Simulation summary

| formula | space group | functional | effective mass of electrons [m0] |
|---|---|---|---|
| monoclinic Rb4H2O2BrCl | Pm | LDA | 0.38 |